Computed values

Task: estimate the LAK on r2SCAN geometries result for an O atom (bonded to 2 In and 1 Ga; 2.76 Å from the defect) at interstitial H (charge -1; as H on metal; nearest metals In at 1.8 Å, In at 2.1 Å, In at 3.1 Å, In at 3.5 Å and In at 3.7 Å) in a-In-Ga-O (cation ratio In:Ga = 3:1) (remark: such values missed their lab check; a learned potential made the glass; usually not the lowest form at this charge).
Answer: quadrupole coupling C_Q of ¹⁷O 5.03 MHz

Q: What does DFT (r2SCAN) give for an O atom (bonded to 3 In and 1 Zn; 3.79 Å from the defect) at interstitial H (charge -1; as H on metal; nearest metals Ga at 1.6 Å, Zn at 1.8 Å, Ga at 2.9 Å, In at 3.0 Å and Ga at 3.2 Å) in amorphous InGaZnO4 (remark: not checked against measurements; a learned potential made the glass; usually not the lowest form at this charge; without the cell's charged background, about 0.2 eV higher per unit of positive charge; with the core hole its sign may differ)?
A: The initial-state O 1s binding-energy shift (relative to its element's mean in the defect-free film) is 0.23 eV and the initial-state O 1s binding-energy shift (relative to the same atom without the defect) is -0.04 eV.

Q: What does r2SCAN+rVV10 give for polar o-ZrO2 co-doped on the cation sublattice with Lu (12.5%) and Ta (12.5%) (stress-free, one quasi-random Zr24Lu4Ta4O64 cell)?
A: The effective coordination number of Lu is 6.7, the mean bond length of Lu is 2.227 Å, the effective coordination number of Zr is 6.7, the mean bond length of Zr is 2.145 Å, the effective coordination number of Ta is 6.5 and the mean bond length of Ta is 2.040 Å.

Task: estimate the scalar-relativistic LDA result for an isolated neutral He–Ag atom pair (lowest electronic state found, relative to the separate atoms) (remark: not checked against measurements).
Answer: interaction energy (1.3 Å apart) 4.042 eV, interaction energy (1.4 Å apart) 2.575 eV, interaction energy (1.5 Å apart) 1.669 eV, interaction energy (1.6 Å apart) 1.103 eV, interaction energy (1.8 Å apart) 0.510 eV and interaction energy (2 Å apart) 0.247 eV

Q: What does ωB97M-V//r2SCAN+rVV10 give for the reaction O-[C4H12NSi]* + RuCp2 → O-Ru(C5H5)* + [C4H12NSi]C5H5 (RuCp2 = bis(cyclopentadienyl)ruthenium) at a full inhibitor layer of bis(dimethylamino)dimethylsilane (bound by SiMe2(NMe2)2 + H* → SiC4H12N* + C2H7N; 2.1 per nm²) on amorphous SiO2 with 4.1 OH per nm² (1.45 nm² cell) (remark: not checked against measurements; a higher saddle may lie on the way; from a constrained structure, not a true saddle; one patch of a glass that a learned potential made; the slab has a lower form)?
A: The transition-state energy (relative to the separated reactants) is 3.46 eV and the activation barrier (from the adsorbed state) is 4.28 eV.

Q: What does LAK on r2SCAN geometries give for an In atom (bonded to 6 O; 2.50 Å from the defect) at interstitial H (charge -1; as a hydroxyl; nearest metals Zn at 2.5 Å, In at 2.5 Å, In at 2.5 Å, In at 2.7 Å and Zn at 2.9 Å) in amorphous oxide with a metal composition of In:Ga:Zn = 4:2:3 (remark: such values missed their lab check, which had only other elements; a learned potential made the glass; it may ionize in a larger cell; metals trap two of the electrons, and in HSE06 such forms are almost never as stable as charge +1)?
A: The quadrupole coupling C_Q of ¹¹⁵In is -225 MHz.

Task: estimate the ωB97M-V//ωB97X-D3(BJ) result for the gas-phase dissociation tBuNHNH2⁺ → CH3C(CH2)(CH3)NHNH2⁺ (rearranged) + H (parent molecule: tert-butylhydrazine) (remark: not checked against measurements).
Answer: dissociation energy at 0 K 1.76 eV

Q: What does RPBE ΔSCF on r2SCAN+rVV10 geometries give for a C atom (bonded to H and 2 C; one of 5 alike) of intact adsorbed aniline on Mo(110), with half a layer of O in threefold hollows (2×1) (coverage 0.89 per nm²) (remark: not checked against measurements)?
A: The core-level C 1s binding-energy shift (relative to C bonded to H and 2 C in gaseous aniline, 1.39 and 1.39 Å from its heavy neighbours, after adding the adsorbate-free surface's work function) is -0.67 eV.